Relaxed structures from a DFT study of Pd on Si's site at the perfect screw dislocation in Si (Fd-3m)

They can include metastable forms and reference structures, such as a clean host or a free molecule. Learned potentials proposed many of the starting structures, and made any amorphous part.

The defect in the dipole's cell (PdSi575), relaxed in r2SCAN:
576
Lattice="20.3435 -18.8596 1.9249 19.8426 18.8596 -1.9245 0 0 15.3992" pbc="T T T"
Si 28.892 9.814 -0.962
Si 13.285 8.964 -0.681
Si 26.656 9.076 -0.737
Si 13.278 6.608 -0.619
Si 24.411 13.014 -0.58
Si 17.761 5.876 -0.455
Si 24.436 5.929 -0.531
Si 19.972 9.041 -0.491
Si 15.504 9.772 -0.547
Si 22.194 9.847 -0.536
Si 15.505 12.131 -0.516
Si 22.188 12.206 -0.487
Si 19.979 6.684 -0.447
Si 17.723 12.936 -0.444
Si 17.79 3.521 -0.315
Si 17.702 15.292 -0.317
Si 19.912 16.112 -0.299
Si 19.85 18.466 -0.058
Si 13.572 -0.457 0.05
Si 15.737 0.357 -0.026
Si 39.063 0.398 -0.003
Si 5.594 0.448 0.076
Si 28.79 0.542 0.288
Si 24.665 -3.473 0.413
Si 13.508 -2.817 0.358
Si 5.482 2.793 0.355
Si 34.525 3.473 0.377
Si 32.306 2.65 0.504
Si 11.322 -3.704 0.641
Si 26.883 -2.674 0.55
Si 7.715 3.512 0.61
Si 11.311 -6.023 0.714
Si 7.707 5.887 0.711
Si 30.013 6.671 0.838
Si 29.143 -9.033 0.931
Si 29.146 -6.669 0.852
Si 30.026 9.029 0.914
Si 9.057 -6.686 1.038
Si 9.927 9.017 0.985
Si 9.924 6.652 1.058
Si 31.362 -5.902 1.193
Si 27.75 3.69 1.245
Si 27.761 6.008 1.168
Si 12.163 9.759 1.2
Si 25.545 9.852 1.236
Si 31.354 -3.526 1.285
Si 25.545 12.218 1.295
Si 6.764 -2.661 1.373
Si 12.204 2.675 1.354
Si 14.408 5.842 1.352
Si 16.63 6.645 1.444
Si 23.321 6.71 1.405
Si 16.625 9.002 1.395
Si 23.316 9.067 1.372
Si 18.845 9.808 1.434
Si 14.381 12.913 1.397
Si 4.543 -3.48 1.492
Si 33.585 -2.801 1.531
Si 25.566 2.802 1.532
Si 14.425 3.483 1.497
Si 21.101 5.905 1.485
Si 18.838 12.164 1.475
Si 21.056 12.972 1.461
Si 10.286 -0.55 1.602
Si 18.914 2.735 1.644
Si 21.125 3.548 1.62
Si 21.028 15.328 1.597
Si 33.475 -0.456 1.805
Si 25.504 0.444 1.846
Si 23.34 -0.369 1.927
Si 2.188 0.447 1.881
Si 12.406 0.35 1.884
Si 18.989 0.384 1.911
Si 35.699 0.363 1.901
Si 16.786 -0.44 1.956
Si 6.675 -0.335 2.022
Si 19.154 -16.104 2.16
Si 21.348 -15.237 2.154
Si 21.291 -3.514 2.229
Si 16.839 -2.796 2.185
Si 21.305 -12.841 2.252
Si 16.89 -12.215 2.343
Si 19.251 -9.037 2.333
Si 19.129 -6.69 2.341
Si 14.625 -3.596 2.288
Si 23.502 -2.706 2.271
Si 35.657 2.707 2.252
Si 4.356 3.59 2.278
Si 14.663 -13.02 2.447
Si 23.554 -12.114 2.402
Si 16.985 -9.855 2.361
Si 14.641 -5.951 2.413
Si 21.332 -5.858 2.382
Si 23.656 -9.76 2.529
Si 25.814 -6.611 2.542
Si 10.156 -2.775 2.508
Si 31.154 3.483 2.549
Si 12.42 -9.094 2.611
Si 25.857 -8.963 2.638
Si 12.423 -6.745 2.624
Si 28.051 -3.484 2.595
Si 28.046 -5.851 2.722
Si 8.811 2.87 2.657
Si 31.154 5.849 2.685
Si 28.806 0.565 2.81
Si 8.71 0.563 2.93
Si 28.893 9.829 2.892
Si 7.936 -5.865 3.03
Si 32.51 -6.749 3.116
Si 7.946 -3.496 3.149
Si 28.907 2.871 3.083
Si 11.057 5.848 3.051
Si 26.662 9.077 3.14
Si 30.256 -2.766 3.234
Si 11.06 3.481 3.187
Si 13.283 6.632 3.238
Si 26.659 6.72 3.153
Si 13.277 8.995 3.177
Si 24.436 5.936 3.328
Si 15.503 9.78 3.304
Si 22.189 9.841 3.311
Si 15.497 12.136 3.334
Si 24.407 13.006 3.257
Si 34.713 -3.591 3.448
Si 17.754 5.868 3.392
Si 19.973 6.678 3.399
Si 19.967 9.035 3.357
Si 22.186 12.199 3.359
Si 17.716 12.941 3.408
Si 36.925 -2.784 3.548
Si 3.391 -2.703 3.469
Si 15.564 2.693 3.478
Si 17.779 3.511 3.531
Si 24.453 3.582 3.456
Si 17.692 15.297 3.537
Si 22.243 2.773 3.568
Si 19.904 16.109 3.557
Si 26.773 -0.334 3.718
Si 3.236 -0.357 3.799
Si 36.874 -0.43 3.775
Si 15.609 0.349 3.831
Si 22.292 0.424 3.84
Si 39.08 0.389 3.822
Si 19.83 18.459 3.817
Si 13.383 -0.464 3.931
Si 20.102 -0.394 3.869
Si 5.405 0.445 3.892
Si 32.501 0.358 3.853
Si 22.48 -16.05 4.063
Si 18.031 -15.336 4.122
Si 17.962 -3.572 4.127
Si 20.168 -2.743 4.122
Si 30.383 -0.544 4.138
Si 20.227 -12.155 4.237
Si 13.494 -2.809 4.206
Si 5.467 2.804 4.205
Si 34.52 3.489 4.238
Si 18.01 -12.978 4.252
Si 24.676 -12.916 4.33
Si 20.255 -9.799 4.31
Si 15.811 -9.091 4.314
Si 15.773 -6.734 4.319
Si 22.456 -6.645 4.327
Si 17.989 -5.93 4.262
Si 24.646 -3.477 4.258
Si 13.543 -12.241 4.417
Si 22.476 -9.003 4.404
Si 24.677 -5.838 4.419
Si 26.864 -2.658 4.372
Si 32.299 2.682 4.382
Si 26.907 -12.144 4.513
Si 13.573 -9.889 4.472
Si 11.27 -5.903 4.548
Si 11.261 -3.529 4.454
Si 7.655 3.687 4.496
Si 26.952 -9.79 4.566
Si 7.665 6.005 4.577
Si 29.158 -6.683 4.711
Si 30.018 6.652 4.676
Si 30.028 9.015 4.749
Si 29.17 -9.042 4.798
Si 9.943 9.023 4.85
Si 9.053 -6.667 4.896
Si 9.921 6.665 4.905
Si 31.407 -6.019 5.03
Si 27.801 5.888 5.029
Si 31.416 -3.7 5.1
Si 27.809 3.513 5.129
Si 12.167 9.775 5.086
Si 25.526 9.878 5.081
Si 25.53 12.232 5.147
Si 6.772 -2.692 5.193
Si 12.213 2.646 5.232
Si 14.407 5.828 5.202
Si 16.622 8.999 5.245
Si 23.309 9.07 5.222
Si 4.548 -3.494 5.325
Si 21.093 5.91 5.335
Si 16.628 6.639 5.296
Si 23.31 6.713 5.256
Si 18.845 9.805 5.283
Si 18.842 12.163 5.321
Si 14.383 12.912 5.258
Si 21.062 12.973 5.309
Si 33.599 -2.811 5.379
Si 25.578 2.79 5.382
Si 14.433 3.464 5.352
Si 21.039 15.329 5.443
Si 8.69 0.533 5.452
Si 18.904 2.739 5.491
Si 21.115 3.555 5.468
Si 33.664 -0.453 5.686
Si 6.568 -0.367 5.728
Si 18.967 0.388 5.74
Si 25.69 0.446 5.663
Si 16.781 -0.439 5.761
Si 23.465 -0.368 5.768
Si 2.194 0.418 5.79
Si 35.829 0.361 5.759
Si 12.303 0.32 5.878
Si 19.165 -16.12 6.007
Si 21.374 -15.303 6.026
Si 16.83 -2.792 6.029
Si 14.62 -3.602 6.13
Si 21.295 -3.524 6.079
Si 23.51 -2.71 6.128
Si 35.674 2.701 6.093
Si 4.355 3.577 6.139
Si 21.352 -12.948 6.15
Si 16.885 -12.211 6.203
Si 19.109 -9.042 6.229
Si 19.104 -6.69 6.202
Si 21.322 -5.879 6.223
Si 14.663 -13.014 6.307
Si 23.572 -12.147 6.262
Si 16.89 -9.854 6.25
Si 23.582 -9.792 6.336
Si 14.641 -5.959 6.251
Si 12.423 -9.093 6.419
Si 12.416 -6.736 6.423
Si 25.795 -6.649 6.381
Si 28.013 -3.499 6.417
Si 8.818 2.755 6.365
Si 31.12 3.48 6.427
Si 25.807 -9.011 6.453
Si 10.166 -2.884 6.501
Si 31.131 5.849 6.542
Si 28.018 -5.866 6.562
Si 30.359 -0.579 6.658
Si 28.889 9.814 6.728
Si 10.267 -0.579 6.78
Si 7.919 -5.861 6.888
Si 30.259 -2.884 6.94
Si 11.036 5.843 6.897
Si 32.505 -6.729 7.017
Si 7.916 -3.495 7.027
Si 11.027 3.474 7.011
Si 26.647 6.728 6.953
Si 13.282 8.962 7.027
Si 26.653 9.077 6.957
Si 28.913 2.756 7.075
Si 13.275 6.606 7.083
Si 24.412 13.012 7.121
Si 17.76 5.876 7.246
Si 24.433 5.929 7.167
Si 19.971 9.041 7.21
Si 15.501 9.77 7.158
Si 22.193 9.847 7.164
Si 15.503 12.128 7.185
Si 22.188 12.206 7.213
Si 34.708 -3.594 7.305
Si 3.414 -2.719 7.315
Si 15.582 2.698 7.34
Si 24.446 3.574 7.3
Si 19.978 6.684 7.254
Si 17.721 12.932 7.256
Si 36.918 -2.786 7.409
Si 22.235 2.769 7.407
Si 17.789 3.521 7.387
Si 17.7 15.287 7.383
Si 19.911 16.103 7.401
Si 32.393 0.321 7.557
Si 22.287 0.416 7.642
Si 19.849 18.453 7.642
Si 13.572 -0.459 7.749
Si 3.37 -0.376 7.665
Si 20.081 -0.403 7.694
Si 26.664 -0.371 7.711
Si 36.87 -0.437 7.673
Si 15.738 0.353 7.678
Si 39.059 0.382 7.696
Si 5.593 0.446 7.777
Si 22.488 -16.09 7.939
Si 18.04 -15.34 7.966
Si 17.946 -3.568 7.979
Si 20.156 -2.753 7.965
Si 28.784 0.533 7.987
Si 18.011 -12.987 8.101
Si 20.229 -12.18 8.085
Si 20.228 -9.827 8.147
Si 17.97 -5.923 8.115
Si 24.647 -3.504 8.11
Si 13.51 -2.819 8.057
Si 5.48 2.791 8.06
Si 34.52 3.465 8.075
Si 24.685 -12.927 8.201
Si 15.751 -9.087 8.189
Si 22.445 -9.018 8.236
Si 15.751 -6.73 8.178
Si 22.441 -6.662 8.172
Si 26.867 -2.695 8.248
Si 32.302 2.645 8.202
Si 13.521 -12.233 8.27
Si 13.522 -9.869 8.331
Si 24.663 -5.862 8.262
Si 11.322 -3.705 8.339
Si 7.713 3.511 8.312
Si 26.901 -12.129 8.414
Si 26.907 -9.779 8.429
Si 11.313 -6.024 8.411
Si 7.7 5.886 8.416
Si 30.005 6.668 8.533
Si 29.143 -9.037 8.639
Si 29.145 -6.673 8.555
Si 30.01 9.027 8.606
Si 9.058 -6.686 8.736
Si 9.91 9.014 8.696
Si 9.918 6.65 8.761
Si 31.359 -5.904 8.895
Si 27.745 3.684 8.942
Si 27.755 6.004 8.864
Si 12.151 9.757 8.908
Si 25.547 9.851 8.935
Si 31.35 -3.53 8.986
Si 25.546 12.216 8.995
Si 6.764 -2.663 9.073
Si 12.203 2.674 9.055
Si 14.407 5.841 9.053
Si 16.629 6.645 9.146
Si 23.32 6.709 9.105
Si 16.626 9.001 9.097
Si 23.318 9.067 9.071
Si 18.846 9.807 9.135
Si 14.378 12.909 9.098
Si 4.544 -3.483 9.193
Si 33.581 -2.807 9.231
Si 25.561 2.794 9.23
Si 14.425 3.482 9.198
Si 21.101 5.904 9.185
Si 18.838 12.163 9.176
Si 21.056 12.97 9.162
Si 10.286 -0.551 9.302
Si 18.914 2.733 9.345
Si 21.124 3.547 9.321
Si 21.028 15.324 9.299
Si 33.469 -0.463 9.504
Si 25.497 0.435 9.544
Si 23.333 -0.383 9.625
Si 12.406 0.348 9.584
Si 2.196 0.412 9.591
Si 18.989 0.381 9.615
Si 35.693 0.352 9.599
Si 16.786 -0.446 9.665
Si 6.675 -0.337 9.723
Si 19.154 -16.128 9.861
Si 21.366 -15.315 9.878
Si 21.278 -3.545 9.924
Si 16.841 -2.804 9.902
Si 35.647 2.694 9.95
Si 21.344 -12.964 9.998
Si 16.873 -12.23 10.047
Si 19.09 -6.713 10.048
Si 14.624 -3.596 9.99
Si 23.488 -2.726 9.968
Si 4.351 3.583 9.987
Si 14.649 -13.032 10.145
Si 23.557 -12.148 10.114
Si 16.865 -9.872 10.097
Si 19.084 -9.067 10.059
Si 14.639 -5.95 10.118
Si 21.306 -5.899 10.071
Si 23.55 -9.791 10.187
Si 25.787 -6.631 10.236
Si 10.157 -2.776 10.208
Si 31.145 3.474 10.247
Si 12.399 -9.094 10.3
Si 25.773 -8.986 10.308
Si 12.421 -6.746 10.325
Si 28.037 -3.5 10.293
Si 28.025 -5.867 10.418
Si 8.81 2.868 10.358
Si 31.137 5.84 10.381
Si 28.799 0.557 10.509
Si 8.71 0.561 10.63
Si 28.893 9.827 10.594
Si 7.937 -5.868 10.729
Si 32.506 -6.752 10.818
Si 7.947 -3.498 10.849
Si 28.899 2.863 10.781
Si 11.055 5.847 10.752
Si 26.662 9.074 10.84
Si 30.245 -2.778 10.932
Si 11.06 3.48 10.887
Si 13.281 6.632 10.938
Si 26.658 6.716 10.853
Si 13.276 8.995 10.876
Si 24.435 5.933 11.027
Si 15.503 9.78 11.005
Si 22.192 9.84 11.012
Si 15.497 12.137 11.034
Si 24.409 13.002 10.96
Si 34.709 -3.595 11.148
Si 17.755 5.868 11.092
Si 19.975 6.678 11.1
Si 19.971 9.034 11.057
Si 22.188 12.198 11.06
Si 17.716 12.942 11.108
Si 36.922 -2.79 11.248
Si 3.394 -2.714 11.176
Si 15.565 2.693 11.179
Si 17.779 3.511 11.231
Si 24.452 3.577 11.155
Si 17.693 15.299 11.238
Si 22.242 2.766 11.267
Si 19.904 16.111 11.257
Si 26.765 -0.343 11.416
Si 3.239 -0.372 11.511
Si 36.869 -0.438 11.473
Si 15.608 0.349 11.534
Si 22.289 0.414 11.539
Si 39.076 0.376 11.52
Si 19.829 18.463 11.519
Si 13.383 -0.465 11.632
Si 20.101 -0.412 11.569
Si 32.49 0.346 11.552
Si 5.405 0.441 11.595
Si 22.491 -16.101 11.779
Si 18.021 -15.358 11.817
Si 17.963 -3.608 11.846
Si 20.165 -2.767 11.823
Si 30.373 -0.555 11.838
Si 17.993 -13.005 11.949
Si 20.216 -12.204 11.921
Si 13.494 -2.81 11.908
Si 5.468 2.8 11.909
Si 34.502 3.469 11.935
Si 20.193 -9.853 11.983
Si 15.721 -9.095 12.021
Si 15.76 -6.741 12.032
Si 22.431 -6.667 12.024
Si 17.995 -5.978 11.994
Si 24.634 -3.491 11.956
Si 24.666 -12.92 12.053
Si 13.52 -12.252 12.112
Si 22.408 -9.025 12.098
Si 24.654 -5.854 12.115
Si 26.853 -2.669 12.07
Si 32.284 2.668 12.081
Si 26.894 -12.148 12.221
Si 13.512 -9.899 12.177
Si 11.27 -5.905 12.25
Si 11.261 -3.53 12.155
Si 7.654 3.687 12.198
Si 26.873 -9.794 12.262
Si 7.663 6.006 12.279
Si 29.144 -6.688 12.408
Si 30.015 6.65 12.378
Si 29.116 -9.046 12.495
Si 9.928 9.025 12.537
Si 30.021 9.014 12.458
Si 9.052 -6.669 12.596
Si 9.918 6.666 12.604
Si 31.397 -6.027 12.728
Si 27.8 5.884 12.73
Si 31.409 -3.708 12.799
Si 27.808 3.509 12.829
Si 12.159 9.776 12.779
Si 25.531 9.875 12.784
Si 25.532 12.229 12.849
Si 6.773 -2.694 12.894
Si 12.213 2.646 12.931
Si 14.408 5.829 12.9
Si 16.626 8.999 12.942
Si 23.312 9.069 12.923
Si 4.551 -3.5 13.031
Si 21.095 5.907 13.034
Si 16.63 6.64 12.994
Si 23.312 6.711 12.956
Si 18.848 9.806 12.982
Si 18.843 12.164 13.021
Si 14.383 12.914 12.957
Si 21.063 12.975 13.009
Si 33.593 -2.819 13.079
Si 25.576 2.786 13.081
Si 14.434 3.465 13.05
Si 21.039 15.332 13.144
Si 8.691 0.532 13.152
Si 18.906 2.734 13.189
Si 21.116 3.552 13.167
Si 33.656 -0.462 13.385
Si 6.57 -0.369 13.428
Si 18.969 0.382 13.438
Si 25.686 0.441 13.361
Si 16.782 -0.445 13.46
Si 23.46 -0.378 13.467
Si 35.82 0.349 13.457
Si 2.19 0.426 13.493
Si 12.303 0.32 13.578
Si 19.155 -16.136 13.704
Si 21.366 -15.329 13.719
Si 16.832 -2.798 13.731
Si 21.328 -12.972 13.842
Si 14.62 -3.603 13.834
Si 21.287 -3.554 13.782
Si 23.503 -2.722 13.828
Si 35.656 2.686 13.792
Si 4.351 3.584 13.838
Si 16.838 -12.246 13.885
Si 16.81 -9.895 13.926
Si 19.033 -9.219 13.92
Si 19.116 -6.813 13.941
Si 21.313 -5.92 13.938
Si 14.627 -13.038 14.001
Si 23.537 -12.143 13.977
Si 14.638 -5.958 13.96
Si 23.464 -9.788 14.085
Si 12.411 -9.094 14.136
Si 12.412 -6.737 14.127
Si 25.779 -6.651 14.08
Si 28.006 -3.501 14.116
Si 8.82 2.755 14.064
Si 31.122 3.482 14.127
Si 25.734 -9.014 14.173
Si 10.166 -2.884 14.201
Si 31.132 5.851 14.245
Si 28.009 -5.871 14.259
Si 30.357 -0.58 14.359
Si 10.267 -0.579 14.48
Si 7.92 -5.862 14.589
Si 30.256 -2.887 14.638
Si 11.04 5.844 14.594
Si 32.504 -6.729 14.714
Si 7.917 -3.496 14.728
Si 11.029 3.476 14.709
Si 26.65 6.727 14.655
Si 28.916 2.762 14.776
Si 34.71 -3.591 15.004
Si 3.413 -2.712 15.016
Si 15.582 2.7 15.037
Si 24.448 3.573 15
Si 36.92 -2.779 15.109
Si 22.237 2.768 15.107
Si 32.393 0.323 15.258
Si 22.288 0.415 15.341
Si 3.368 -0.366 15.366
Si 20.083 -0.406 15.391
Si 26.672 -0.356 15.409
Si 36.873 -0.428 15.373
Si 22.48 -16.074 15.644
Si 18.02 -15.366 15.658
Si 20.123 -12.139 15.687
Si 17.953 -3.584 15.673
Si 20.159 -2.756 15.663
Si 17.965 -13.018 15.781
Pd 20.339 -9.801 15.782
Si 17.983 -5.946 15.81
Si 24.679 -12.919 15.9
Si 15.768 -9.095 15.899
Si 15.758 -6.737 15.879
Si 22.488 -6.604 15.894
Si 13.52 -12.234 15.974
Si 13.534 -9.87 16.041
Si 24.7 -5.82 15.97
Si 26.897 -12.125 16.114
Si 26.904 -9.773 16.121
Si 22.492 -8.923 16.101
